Simulation summary

compound  symmetry  theory  result
LaRh3Si2  P6/mmm  DFT (r2SCAN)  unscreened plasma energy of free electrons 4.80 eV; least unscreened plasma energy over polarisations 2.82 eV; lowest plasmon 16.24 eV; sunlight absorbed by an opaque piece 41 %; daylight through a 10 nm film 26 %; width of hyperbolic range 0.08 eV
Mo2RhB2  Immm  DFT (r2SCAN)  unscreened plasma energy of free electrons 4.33 eV; least unscreened plasma energy over polarisations 3.53 eV; sunlight absorbed by an opaque piece 38 %; daylight through a 10 nm film 15 %; width of hyperbolic range 0.00 eV; mean interband ε2 from 800 to 2500 nm 46
NiAs-type nickel(II) telluride  P63/mmc  DFT (r2SCAN)  unscreened plasma energy of free electrons 4.81 eV; least unscreened plasma energy over polarisations 4.72 eV; lowest plasmon 19.42 eV; plasmonic quality −ε1/ε2 at 633 nm 0.78; sunlight absorbed by an opaque piece 35 %; daylight through a 10 nm film 38 %
Ta2IrAu  P4/mmm  DFT (r2SCAN)  unscreened plasma energy of free electrons 6.25 eV; least unscreened plasma energy over polarisations 4.53 eV; lowest plasmon 14.40 eV; plasmonic quality −ε1/ε2 at 633 nm 0.07; sunlight absorbed by an opaque piece 39 %; daylight through a 10 nm film 23 %
PrCr2Al20  Fd-3m  DFT (r2SCAN)  unscreened plasma energy of free electrons 3.09 eV; lowest plasmon 16.32 eV; plasmonic quality −ε1/ε2 at 633 nm 0.57; sunlight absorbed by an opaque piece 26 %; daylight through a 10 nm film 14 %; mean interband ε2 from 800 to 2500 nm 95
ScMnPt6  P4/mmm  DFT (r2SCAN)  unscreened plasma energy of free electrons 5.16 eV; least unscreened plasma energy over polarisations 4.73 eV; sunlight absorbed by an opaque piece 38 %; daylight through a 10 nm film 14 %; width of hyperbolic range 0.00 eV; mean interband ε2 from 800 to 2500 nm 34
Ca2BiS  R-3m  r2SCAN+rVV10  unscreened plasma energy of free electrons 3.83 eV; least unscreened plasma energy over polarisations 0.17 eV; lowest plasmon 2.35 eV; interband onset 0.71 eV; width of clear window above plasmon 0.00 eV; sunlight absorbed by an opaque piece 57 %
CeCd3  Fm-3m  DFT (r2SCAN)  unscreened plasma energy of free electrons 4.50 eV; lowest plasmon 9.71 eV; plasmonic quality −ε1/ε2 at 633 nm 0.17; sunlight absorbed by an opaque piece 43 %; daylight through a 10 nm film 27 %; mean interband ε2 from 800 to 2500 nm 26
Ta6Nb5Pt  Immm  DFT (r2SCAN)  unscreened plasma energy of free electrons 5.70 eV; least unscreened plasma energy over polarisations 5.06 eV; lowest plasmon 14.35 eV; plasmonic quality −ε1/ε2 at 633 nm 0.37; sunlight absorbed by an opaque piece 33 %; daylight through a 10 nm film 22 %
Ba3Mg8Zn3  Immm  DFT (r2SCAN)  unscreened plasma energy of free electrons 3.14 eV; least unscreened plasma energy over polarisations 3.02 eV; lowest plasmon 9.54 eV; plasmonic quality −ε1/ε2 at 633 nm 0.77; sunlight absorbed by an opaque piece 32 %; daylight through a 10 nm film 33 %
Sc4Ir3In  P4/mmm  DFT (r2SCAN)  unscreened plasma energy of free electrons 4.37 eV; least unscreened plasma energy over polarisations 3.78 eV; lowest plasmon 13.22 eV; plasmonic quality −ε1/ε2 at 633 nm 0.35; sunlight absorbed by an opaque piece 43 %; daylight through a 10 nm film 46 %
CaRhZn2Ga  Imm2  DFT (r2SCAN)  unscreened plasma energy of free electrons 4.90 eV; least unscreened plasma energy over polarisations 4.49 eV; lowest plasmon 13.63 eV; plasmonic quality −ε1/ε2 at 633 nm 0.68; sunlight absorbed by an opaque piece 34 %; daylight through a 10 nm film 37 %